Relaxed structures from a DFT study of the etch step (*O)3Si(CH3) + OH(g) → (*O)3Si(CH2•) + H2O(g) (OH• taking H) on α-cristobalite SiO2(101) with 4.9 single silanols per nm²

They can include metastable forms, forms that only their symmetry keeps from distorting, and reference structures, such as a clean host or a free molecule. Many lattices were held, and may come from another functional. Learned potentials proposed many of the starting structures, and made any amorphous part.

A slab (1 C, 19 H, 64 O and 32 Si atoms, net moment 1 μB), relaxed in r2SCAN+rVV10 with the first 40 atoms held:
116
Lattice="12.8567 0 0 -2.0524 12.6918 0 0 0 25" pbc="T T F"
H 7.08 2.814 6
H 3.353 5.987 6
H -0.375 9.16 6
H 8.755 12.333 6
H 1.73 0.184 6.474
H 10.859 3.357 6.474
H 7.132 6.53 6.474
H 3.405 9.703 6.474
O 5.86 1.102 7.332
O 2.133 4.275 7.332
O 11.262 7.448 7.332
O 7.535 10.621 7.332
Si 6.589 2.542 7.355
Si 2.862 5.715 7.355
Si -0.866 8.888 7.355
Si 8.264 12.061 7.355
Si 2.254 0.295 7.843
O 9.267 0.518 7.774
Si 11.383 3.467 7.843
O 5.539 3.691 7.774
Si 7.656 6.64 7.843
O 1.812 6.864 7.774
Si 3.929 9.813 7.843
O 10.941 10.037 7.774
O 0 2.816 7.898
O 9.129 5.989 7.898
O 5.402 9.162 7.898
O 1.675 12.335 7.898
Si 5.232 0.017 8.345
O 2.383 1.84 8.29
Si 1.505 3.19 8.345
O 11.512 5.013 8.29
Si 10.634 6.363 8.345
O 7.785 8.186 8.29
Si 6.907 9.536 8.345
O 4.058 11.358 8.29
O 7.806 2.577 8.414
O 4.078 5.75 8.414
O 0.351 8.923 8.414
O 9.481 12.096 8.414
Si 9.11 1.722 8.846
O 10.409 2.68 8.864
Si 5.378 4.892 8.854
O 6.68 5.849 8.866
Si 1.648 8.065 8.851
O 2.954 9.017 8.869
Si 10.778 11.238 8.852
O -0.773 12.189 8.867
O 5.265 0.624 9.841
O 1.54 3.837 9.821
O 10.67 7.018 9.816
O 6.892 10.163 9.836
O 8.945 1.145 10.342
O 1.433 7.479 10.342
O 10.547 10.669 10.346
O 5.194 4.314 10.354
O 0.136 2.13 11.225
O 9.173 5.367 11.194
Si 9.984 6.767 11.248
Si 4.613 0.389 11.297
Si 0.883 3.567 11.264
O 5.465 8.534 11.325
Si 6.259 9.951 11.305
O 1.749 11.679 11.296
O 3.596 1.611 11.601
O -0.163 4.751 11.602
O 8.976 7.979 11.585
O 5.265 11.164 11.684
Si 9.442 1.398 11.861
Si 5.676 4.515 11.889
Si 1.911 7.665 11.875
Si 11.068 10.844 11.87
O -0.322 10.197 12.022
O 10.903 0.766 12.124
O 7.154 3.914 12.13
O 3.384 7.038 12.088
O 9.574 2.971 12.203
Si 8.699 4.32 12.344
O 5.783 6.085 12.267
O 2.048 9.223 12.28
O -1.646 12.403 12.276
O 5.761 0.421 12.435
Si 12.457 1.106 12.372
O 2.045 3.604 12.39
O 11.138 6.751 12.382
Si 4.914 7.438 12.383
O 7.447 9.965 12.403
Si 1.202 10.601 12.38
Si 3.361 2.73 12.748
Si -0.404 5.879 12.741
O 8.374 0.671 12.819
O 4.633 3.727 12.843
O 0.87 6.875 12.831
Si 8.755 9.082 12.752
O 10.036 10.065 12.845
Si 5.079 12.32 12.824
O -0.169 1.806 13.828
O 8.931 5.009 13.804
O 5.012 8.046 13.902
O 1.372 11.242 13.859
H 9.84 4.965 14.14
H 0.738 1.763 14.167
O 3.004 2.003 14.163
O -0.765 5.159 14.158
O 8.403 8.343 14.159
H 3.392 1.135 14.326
H -0.402 4.278 14.31
H 8.737 7.447 14.287
H 5.904 8.151 14.262
H 1.855 10.667 14.488
C 4.971 11.623 14.522
H 4.079 10.977 14.604
H 5.854 11.028 14.767
H 3.657 8.985 14.851
H 4.869 12.41 15.273
O 3.093 9.62 15.354

A slab (1 C, 19 H, 64 O and 32 Si atoms, net moment 1 μB), relaxed in r2SCAN+rVV10 with the first 40 atoms held:
116
Lattice="12.8567 0 0 -2.0524 12.6918 0 0 0 25" pbc="T T F"
H 7.08 2.814 6
H 3.353 5.987 6
H -0.375 9.16 6
H 8.755 12.333 6
H 1.73 0.184 6.474
H 10.859 3.357 6.474
H 7.132 6.53 6.474
H 3.405 9.703 6.474
O 5.86 1.102 7.332
O 2.133 4.275 7.332
O 11.262 7.448 7.332
O 7.535 10.621 7.332
Si 6.589 2.542 7.355
Si 2.862 5.715 7.355
Si -0.866 8.888 7.355
Si 8.264 12.061 7.355
Si 2.254 0.295 7.843
O 9.267 0.518 7.774
Si 11.383 3.467 7.843
O 5.539 3.691 7.774
Si 7.656 6.64 7.843
O 1.812 6.864 7.774
Si 3.929 9.813 7.843
O 10.941 10.037 7.774
O 0 2.816 7.898
O 9.129 5.989 7.898
O 5.402 9.162 7.898
O 1.675 12.335 7.898
Si 5.232 0.017 8.345
O 2.383 1.84 8.29
Si 1.505 3.19 8.345
O 11.512 5.013 8.29
Si 10.634 6.363 8.345
O 7.785 8.186 8.29
Si 6.907 9.536 8.345
O 4.058 11.358 8.29
O 7.806 2.577 8.414
O 4.078 5.75 8.414
O 0.351 8.923 8.414
O 9.481 12.096 8.414
Si 9.11 1.722 8.847
Si 1.648 8.063 8.849
O 10.409 2.68 8.863
Si 5.379 4.893 8.854
O 6.68 5.85 8.865
O 2.953 9.017 8.869
Si 10.778 11.238 8.853
O -0.773 12.19 8.866
O 5.26 0.624 9.841
O 1.542 3.84 9.82
O 10.671 7.019 9.816
O 6.895 10.164 9.835
O 8.944 1.151 10.345
O 1.431 7.455 10.33
O 10.554 10.671 10.349
O 5.194 4.322 10.356
O 0.126 2.145 11.226
O 9.173 5.376 11.199
Si 9.984 6.776 11.248
Si 4.604 0.41 11.299
Si 0.879 3.579 11.261
O 5.443 8.56 11.325
Si 6.251 9.968 11.301
O 1.717 11.716 11.313
O 3.607 1.651 11.595
O -0.162 4.77 11.593
O 8.978 7.99 11.582
O 5.271 11.197 11.661
Si 9.433 1.404 11.868
Si 5.674 4.541 11.889
Si 1.91 7.671 11.859
Si 11.066 10.855 11.876
O -0.327 10.208 12.049
O 10.897 0.779 12.132
O 7.148 3.933 12.137
O 3.378 7.039 12.094
O 9.562 2.979 12.212
O 2.05 9.236 12.212
Si 8.694 4.331 12.348
O 5.786 6.113 12.255
O -1.652 12.417 12.274
O 5.751 0.432 12.439
Si 12.451 1.119 12.372
O 2.036 3.621 12.393
O 11.136 6.76 12.386
Si 4.905 7.458 12.383
O 7.435 9.967 12.405
Si 1.205 10.607 12.382
Si 3.361 2.761 12.747
Si -0.401 5.893 12.737
O 8.367 0.673 12.824
O 4.625 3.767 12.849
O 0.866 6.899 12.833
Si 8.749 9.091 12.75
O 10.024 10.083 12.846
Si 5.065 12.328 12.826
O -0.168 1.822 13.827
O 8.928 5.026 13.808
O 4.992 8.062 13.903
O 1.423 11.192 13.875
H 9.835 4.981 14.145
H 0.74 1.775 14.163
O 3.005 2.035 14.163
O -0.74 5.165 14.156
H 5.88 8.234 14.246
O 8.411 8.346 14.158
H -0.408 4.266 14.277
H 8.707 7.432 14.257
H 3.451 1.204 14.365
H 1.849 10.543 14.485
C 4.942 11.609 14.491
H 3.507 8.923 14.825
H 5.818 11.221 15.005
H 4.015 11.538 15.048
O 2.74 9.278 15.31
H 2.222 8.505 15.555

A slab (1 C, 19 H, 64 O and 32 Si atoms, net moment 1 μB), relaxed in r2SCAN+rVV10 with the first 40 atoms held:
116
Lattice="12.8567 0 0 -2.0524 12.6918 0 0 0 25" pbc="T T F"
H 7.08 2.814 6
H 3.353 5.987 6
H -0.375 9.16 6
H 8.755 12.333 6
H 1.73 0.184 6.474
H 10.859 3.357 6.474
H 7.132 6.53 6.474
H 3.405 9.703 6.474
O 5.86 1.102 7.332
O 2.133 4.275 7.332
O 11.262 7.448 7.332
O 7.535 10.621 7.332
Si 6.589 2.542 7.355
Si 2.862 5.715 7.355
Si -0.866 8.888 7.355
Si 8.264 12.061 7.355
Si 2.254 0.295 7.843
O 9.267 0.518 7.774
Si 11.383 3.467 7.843
O 5.539 3.691 7.774
Si 7.656 6.64 7.843
O 1.812 6.864 7.774
Si 3.929 9.813 7.843
O 10.941 10.037 7.774
O 0 2.816 7.898
O 9.129 5.989 7.898
O 5.402 9.162 7.898
O 1.675 12.335 7.898
Si 5.232 0.017 8.345
O 2.383 1.84 8.29
Si 1.505 3.19 8.345
O 11.512 5.013 8.29
Si 10.634 6.363 8.345
O 7.785 8.186 8.29
Si 6.907 9.536 8.345
O 4.058 11.358 8.29
O 7.806 2.577 8.414
O 4.078 5.75 8.414
O 0.351 8.923 8.414
O 9.481 12.096 8.414
Si 10.778 11.239 8.844
Si 9.108 1.72 8.851
O 10.408 2.678 8.865
Si 5.376 4.891 8.851
O 6.681 5.845 8.867
Si 1.651 8.066 8.852
O 2.954 9.021 8.867
O -0.772 12.189 8.868
O 5.283 0.634 9.834
O 1.522 3.829 9.827
O 10.658 6.998 9.83
O 6.92 10.174 9.827
O 5.163 4.301 10.339
O 10.552 10.651 10.331
O 8.945 1.141 10.35
O 1.453 7.503 10.351
Si 4.66 0.382 11.297
O 0.137 2.138 11.269
Si 0.9 3.57 11.292
O 9.236 5.318 11.261
Si 10.038 6.724 11.291
O 5.558 8.464 11.274
Si 6.296 9.905 11.289
O 1.816 11.659 11.286
O 3.626 1.577 11.625
O -0.128 4.755 11.663
O 9.006 7.912 11.67
O 5.271 11.086 11.68
Si -1.744 10.842 11.833
Si 9.452 1.333 11.875
Si 5.702 4.468 11.857
Si 1.98 7.672 11.874
O 7.175 3.826 12.004
O 3.455 7.04 12.032
O -0.285 10.168 11.973
O 10.92 0.687 12.111
O -1.596 12.396 12.233
O 9.569 2.891 12.281
O 5.846 6.029 12.255
O 2.095 9.229 12.311
Si 1.231 10.59 12.342
O 5.82 0.396 12.421
Si 12.469 1.079 12.38
O 2.093 3.584 12.382
Si 8.697 4.246 12.355
O 11.207 6.733 12.4
Si 4.99 7.398 12.361
O 7.496 9.934 12.378
O 8.434 0.534 12.839
Si 3.397 2.71 12.76
O 4.681 3.692 12.842
Si -0.316 5.899 12.805
O 0.954 6.895 12.842
Si 8.809 9.077 12.769
O 10.088 10.074 12.831
Si 5.092 12.23 12.833
O 1.336 11.329 13.798
O -0.251 1.695 13.87
O 8.901 4.836 13.856
O 5.1 8.017 13.859
H 8.68 5.756 14.039
H 8.492 11.862 14.055
H 0.637 1.884 14.202
O 3.055 1.996 14.183
H 5.983 8.079 14.237
O 8.572 8.327 14.201
H 3.384 1.096 14.298
O -0.452 5.279 14.289
H 11.65 4.708 14.462
H 4.127 10.73 14.505
C 4.911 11.491 14.501
H 1.105 10.812 14.574
H 5.846 11.011 14.805
O 8.826 11.262 14.752
H 8.63 8.927 14.954
H 4.663 12.254 15.244

A slab (1 C, 19 H, 64 O and 32 Si atoms, net moment 1 μB), relaxed in r2SCAN+rVV10 with the first 40 atoms held:
116
Lattice="12.8567 0 0 -2.0524 12.6918 0 0 0 25" pbc="T T F"
H 7.08 2.814 6
H 3.353 5.987 6
H -0.375 9.16 6
H 8.755 12.333 6
H 1.73 0.184 6.474
H 10.859 3.357 6.474
H 7.132 6.53 6.474
H 3.405 9.703 6.474
O 5.86 1.102 7.332
O 2.133 4.275 7.332
O 11.262 7.448 7.332
O 7.535 10.621 7.332
Si 6.589 2.542 7.355
Si 2.862 5.715 7.355
Si -0.866 8.888 7.355
Si 8.264 12.061 7.355
Si 2.254 0.295 7.843
O 9.267 0.518 7.774
Si 11.383 3.467 7.843
O 5.539 3.691 7.774
Si 7.656 6.64 7.843
O 1.812 6.864 7.774
Si 3.929 9.813 7.843
O 10.941 10.037 7.774
O 0 2.816 7.898
O 9.129 5.989 7.898
O 5.402 9.162 7.898
O 1.675 12.335 7.898
Si 5.232 0.017 8.345
O 2.383 1.84 8.29
Si 1.505 3.19 8.345
O 11.512 5.013 8.29
Si 10.634 6.363 8.345
O 7.785 8.186 8.29
Si 6.907 9.536 8.345
O 4.058 11.358 8.29
O 7.806 2.577 8.414
O 4.078 5.75 8.414
O 0.351 8.923 8.414
O 9.481 12.096 8.414
Si 9.107 1.718 8.847
Si 1.646 8.067 8.846
Si 10.78 11.239 8.841
O 10.407 2.677 8.865
Si 5.378 4.892 8.851
O 6.679 5.851 8.869
O 2.957 9.015 8.869
O -0.771 12.191 8.866
O 5.289 0.636 9.834
O 1.539 3.84 9.822
O 10.637 6.998 9.83
O 6.936 10.149 9.842
O 8.928 1.101 10.326
O 1.404 7.509 10.342
O 10.572 10.639 10.321
O 5.191 4.317 10.352
Si 4.697 0.372 11.307
O 0.178 2.139 11.256
Si 0.925 3.571 11.29
O 9.251 5.344 11.319
Si 10.05 6.752 11.314
O 5.56 8.496 11.342
Si 6.357 9.914 11.326
O 1.902 11.623 11.308
O 3.642 1.544 11.65
O -0.103 4.75 11.671
O 9.042 7.947 11.717
O 5.327 11.097 11.71
Si 9.503 1.313 11.826
Si 1.974 7.642 11.845
Si -1.703 10.844 11.813
Si 5.726 4.457 11.872
O 3.453 6.99 11.896
O -0.241 10.156 11.934
O 10.967 0.657 11.992
O 7.203 3.838 12.043
O 9.64 2.886 12.154
O -1.519 12.404 12.179
Si 12.494 1.054 12.335
O 5.836 6.023 12.309
Si 4.953 7.372 12.321
O 2.134 9.189 12.319
Si 1.267 10.559 12.338
O 5.869 0.416 12.418
O 2.124 3.582 12.376
Si 8.748 4.21 12.362
O 11.261 6.764 12.378
O 7.532 9.923 12.431
O 8.479 0.58 12.834
Si 3.414 2.695 12.768
O 4.706 3.67 12.846
Si -0.302 5.895 12.808
Si 8.884 9.113 12.841
O 10.143 10.125 12.833
Si 5.153 12.27 12.833
O 1.002 6.855 12.855
O 12.576 1.642 13.841
O 1.352 11.276 13.808
O 9.004 4.686 13.891
O 5.035 7.87 13.888
H 4.778 8.77 14.109
H 0.584 1.9 14.184
O 3.076 2.004 14.202
H 3.392 1.102 14.322
O -0.487 5.278 14.288
O 8.805 8.56 14.346
H 8.308 5.15 14.376
H 11.508 4.897 14.489
H 0.891 10.84 14.531
H 4.044 10.922 14.547
C 4.954 11.531 14.506
H 8.217 7.822 14.585
H 6.216 6.894 14.751
H 5.827 10.919 14.757
O 7.09 6.449 14.908
H 4.861 12.302 15.275

A slab (1 C, 19 H, 64 O and 32 Si atoms, net moment 1 μB), relaxed in r2SCAN+rVV10 with the first 40 atoms held:
116
Lattice="12.8567 0 0 -2.0524 12.6918 0 0 0 25" pbc="T T F"
H 7.08 2.814 6
H 3.353 5.987 6
H -0.375 9.16 6
H 8.755 12.333 6
H 1.73 0.184 6.474
H 10.859 3.357 6.474
H 7.132 6.53 6.474
H 3.405 9.703 6.474
O 5.86 1.102 7.332
O 2.133 4.275 7.332
O 11.262 7.448 7.332
O 7.535 10.621 7.332
Si 6.589 2.542 7.355
Si 2.862 5.715 7.355
Si -0.866 8.888 7.355
Si 8.264 12.061 7.355
Si 2.254 0.295 7.843
O 9.267 0.518 7.774
Si 11.383 3.467 7.843
O 5.539 3.691 7.774
Si 7.656 6.64 7.843
O 1.812 6.864 7.774
Si 3.929 9.813 7.843
O 10.941 10.037 7.774
O 0 2.816 7.898
O 9.129 5.989 7.898
O 5.402 9.162 7.898
O 1.675 12.335 7.898
Si 5.232 0.017 8.345
O 2.383 1.84 8.29
Si 1.505 3.19 8.345
O 11.512 5.013 8.29
Si 10.634 6.363 8.345
O 7.785 8.186 8.29
Si 6.907 9.536 8.345
O 4.058 11.358 8.29
O 7.806 2.577 8.414
O 4.078 5.75 8.414
O 0.351 8.923 8.414
O 9.481 12.096 8.414
Si 9.109 1.718 8.847
Si 10.779 11.24 8.843
O 10.406 2.68 8.865
Si 5.378 4.893 8.853
O 6.682 5.847 8.868
Si 1.646 8.065 8.852
O 2.954 9.016 8.869
O -0.771 12.191 8.866
O 5.278 0.63 9.837
O 1.559 3.846 9.815
O 10.641 7.011 9.824
O 6.913 10.141 9.844
O 8.946 1.115 10.333
O 1.404 7.499 10.347
O 10.557 10.665 10.331
O 5.196 4.317 10.355
O 0.148 2.126 11.186
Si 4.67 0.373 11.306
Si 0.902 3.556 11.253
O 9.208 5.371 11.274
Si 10.009 6.783 11.289
O 5.492 8.516 11.344
Si 6.303 9.923 11.326
O 1.856 11.632 11.31
O 3.615 1.559 11.625
O -0.146 4.729 11.604
O 9.013 7.982 11.68
O 5.307 11.144 11.681
Si 9.469 1.343 11.847
Si -1.74 10.858 11.834
Si 5.687 4.494 11.887
Si 1.941 7.632 11.868
O 3.417 6.994 11.967
O -0.28 10.179 11.957
O 10.941 0.724 12.083
O 7.166 3.878 12.108
O 9.601 2.925 12.163
O -1.564 12.419 12.222
Si 12.489 1.092 12.331
Si 8.714 4.255 12.333
O 5.802 6.053 12.31
O 2.061 9.179 12.337
O 5.825 0.425 12.43
O 2.064 3.569 12.38
O 11.204 6.758 12.378
Si 4.922 7.416 12.384
O 7.49 9.941 12.42
Si 1.236 10.568 12.352
Si 3.377 2.699 12.749
Si -0.367 5.857 12.746
O 8.426 0.624 12.835
O 4.652 3.693 12.84
O 0.933 6.817 12.843
Si 8.83 9.127 12.83
O 10.098 10.131 12.841
Si 5.117 12.28 12.84
O -0.152 1.791 13.791
O 1.34 11.298 13.812
O 8.894 4.831 13.861
O 4.992 8.047 13.875
H 0.757 1.765 14.127
H 9.805 5.006 14.149
O 3.018 1.992 14.175
O -0.752 5.132 14.155
H 3.407 1.122 14.327
H -0.427 4.232 14.284
O 8.749 8.527 14.317
H 4.138 10.809 14.525
C 4.948 11.543 14.508
H 7.659 5.757 14.63
H 5.352 7.485 14.571
H 8.058 7.886 14.562
H 1.102 10.775 14.582
H 5.871 11.028 14.788
O 7.004 6.439 14.946
H 4.741 12.312 15.257

A slab (1 C, 19 H, 64 O and 32 Si atoms, net moment 1 μB), relaxed in r2SCAN+rVV10 with the first 40 atoms held:
116
Lattice="12.8567 0 0 -2.0524 12.6918 0 0 0 25" pbc="T T F"
H 7.08 2.814 6
H 3.353 5.987 6
H -0.375 9.16 6
H 8.755 12.333 6
H 1.73 0.184 6.474
H 10.859 3.357 6.474
H 7.132 6.53 6.474
H 3.405 9.703 6.474
O 5.86 1.102 7.332
O 2.133 4.275 7.332
O 11.262 7.448 7.332
O 7.535 10.621 7.332
Si 6.589 2.542 7.355
Si 2.862 5.715 7.355
Si -0.866 8.888 7.355
Si 8.264 12.061 7.355
Si 2.254 0.295 7.843
O 9.267 0.518 7.774
Si 11.383 3.467 7.843
O 5.539 3.691 7.774
Si 7.656 6.64 7.843
O 1.812 6.864 7.774
Si 3.929 9.813 7.843
O 10.941 10.037 7.774
O 0 2.816 7.898
O 9.129 5.989 7.898
O 5.402 9.162 7.898
O 1.675 12.335 7.898
Si 5.232 0.017 8.345
O 2.383 1.84 8.29
Si 1.505 3.19 8.345
O 11.512 5.013 8.29
Si 10.634 6.363 8.345
O 7.785 8.186 8.29
Si 6.907 9.536 8.345
O 4.058 11.358 8.29
O 7.806 2.577 8.414
O 4.078 5.75 8.414
O 0.351 8.923 8.414
O 9.481 12.096 8.414
Si 10.778 11.239 8.847
Si 9.109 1.722 8.852
O 10.41 2.678 8.864
Si 5.378 4.892 8.856
O 6.682 5.846 8.865
Si 1.645 8.064 8.853
O 2.953 9.016 8.868
O -0.771 12.189 8.868
O 5.268 0.628 9.837
O 1.547 3.837 9.82
O 10.695 7.014 9.814
O 6.911 10.13 9.854
O 1.394 7.5 10.345
O 10.541 10.67 10.339
O 8.941 1.166 10.358
O 5.187 4.321 10.357
O 0.15 2.11 11.208
O 9.204 5.336 11.173
Si 10.008 6.741 11.237
Si 4.64 0.376 11.298
Si 0.892 3.55 11.259
O 5.465 8.508 11.344
Si 6.281 9.905 11.329
O 1.801 11.648 11.298
O 3.601 1.575 11.617
O -0.164 4.721 11.607
O 8.993 7.95 11.56
O 5.321 11.147 11.697
Si 9.435 1.393 11.885
Si 5.669 4.523 11.892
Si 1.911 7.641 11.872
Si 11.074 10.844 11.855
O 3.377 6.996 11.995
O -0.317 10.185 11.99
O 10.907 0.771 12.124
O 7.152 3.919 12.112
O 9.561 2.964 12.262
Si 8.692 4.321 12.336
O 5.771 6.08 12.3
O 2.029 9.193 12.328
O -1.64 12.397 12.277
O 5.794 0.409 12.423
Si 12.462 1.102 12.362
O 2.052 3.58 12.386
O 11.152 6.727 12.379
Si 4.878 7.431 12.414
O 7.462 9.868 12.446
Si 1.206 10.58 12.353
Si 3.37 2.712 12.748
Si -0.395 5.851 12.745
Si 8.81 9.037 12.746
O 8.388 0.646 12.848
O 4.642 3.704 12.841
O 0.88 6.841 12.835
O 10.053 10.064 12.837
Si 5.094 12.286 12.847
O -0.155 1.811 13.815
O 8.898 5.073 13.778
O 1.333 11.313 13.81
O 4.837 8.018 13.908
H 0.761 1.792 14.133
H 9.803 5.045 14.125
H 8.603 7.253 14.074
O 3.011 1.992 14.169
O -0.76 5.129 14.161
O 8.719 8.214 14.161
H 3.394 1.117 14.31
H -0.445 4.224 14.281
H 5.629 8.301 14.407
H 4.155 10.762 14.505
C 4.9 11.563 14.517
H 1.201 10.765 14.588
H 5.844 11.139 14.867
H 4.58 12.327 15.232
O 6.893 9.014 15.41
H 7.401 8.469 16.033

A slab (1 C, 17 H, 63 O and 32 Si atoms, net moment 1 μB), relaxed in r2SCAN+rVV10 with the first 40 atoms held:
113
Lattice="12.8567 0 0 -2.0524 12.6918 0 0 0 25" pbc="T T F"
H 7.08 2.814 6
H 3.353 5.987 6
H -0.375 9.16 6
H 8.755 12.333 6
H 1.73 0.184 6.474
H 10.859 3.357 6.474
H 7.132 6.53 6.474
H 3.405 9.703 6.474
O 5.86 1.102 7.332
O 2.133 4.275 7.332
O 11.262 7.448 7.332
O 7.535 10.621 7.332
Si 6.589 2.542 7.355
Si 2.862 5.715 7.355
Si -0.866 8.888 7.355
Si 8.264 12.061 7.355
Si 2.254 0.295 7.843
O 9.267 0.518 7.774
Si 11.383 3.467 7.843
O 5.539 3.691 7.774
Si 7.656 6.64 7.843
O 1.812 6.864 7.774
Si 3.929 9.813 7.843
O 10.941 10.037 7.774
O 0 2.816 7.898
O 9.129 5.989 7.898
O 5.402 9.162 7.898
O 1.675 12.335 7.898
Si 5.232 0.017 8.345
O 2.383 1.84 8.29
Si 1.505 3.19 8.345
O 11.512 5.013 8.29
Si 10.634 6.363 8.345
O 7.785 8.186 8.29
Si 6.907 9.536 8.345
O 4.058 11.358 8.29
O 7.806 2.577 8.414
O 4.078 5.75 8.414
O 0.351 8.923 8.414
O 9.481 12.096 8.414
Si 10.776 11.238 8.849
Si 9.109 1.721 8.851
O 10.409 2.678 8.863
Si 5.378 4.891 8.853
O 6.68 5.848 8.865
Si 1.65 8.066 8.855
O 2.953 9.021 8.868
O -0.772 12.187 8.869
O 5.26 0.626 9.839
O 1.539 3.835 9.822
O 10.673 7.016 9.817
O 6.897 10.168 9.833
O 5.191 4.298 10.344
O 10.529 10.664 10.338
O 8.939 1.154 10.352
O 1.446 7.505 10.359
O 0.131 2.126 11.224
O 9.182 5.354 11.191
Si 9.984 6.76 11.246
Si 4.617 0.396 11.298
Si 0.877 3.564 11.262
O 5.449 8.541 11.302
Si 6.248 9.951 11.295
O 1.76 11.679 11.309
O 3.595 1.612 11.606
O -0.169 4.748 11.599
O 8.97 7.968 11.578
O 5.261 11.176 11.656
Si 9.427 1.393 11.879
Si 5.672 4.523 11.876
Si 1.917 7.677 11.9
Si 11.041 10.838 11.861
O -0.347 10.182 12.005
O 10.894 0.769 12.136
O 7.147 3.916 12.125
O 3.389 7.065 12.122
O 9.558 2.965 12.235
O 5.782 6.093 12.225
Si 8.69 4.32 12.346
O 2.011 9.234 12.338
O -1.66 12.394 12.269
O 5.768 0.425 12.43
Si 12.449 1.103 12.371
O 2.036 3.601 12.391
O 11.137 6.749 12.382
Si 4.93 7.456 12.397
O 7.436 9.952 12.396
Si 1.167 10.61 12.365
Si 3.361 2.74 12.746
Si -0.406 5.876 12.739
Si 8.74 9.068 12.747
O 8.369 0.654 12.841
O 4.628 3.74 12.835
O 0.866 6.87 12.835
O 10.019 10.059 12.844
Si 5.073 12.302 12.827
O -0.159 1.797 13.828
O 8.914 5.034 13.799
O 1.284 11.349 13.818
O 5.089 8.049 13.898
H 0.758 1.779 14.141
H 9.82 4.989 14.141
O 3.009 2.016 14.165
O -0.766 5.153 14.156
H 8.671 7.388 14.226
H 5.988 8.209 14.214
O 8.418 8.318 14.154
H 3.43 1.164 14.33
H -0.413 4.267 14.3
C 4.92 11.546 14.472
H 1.049 10.834 14.594
H 4.242 10.719 14.664
H 5.537 11.847 15.312
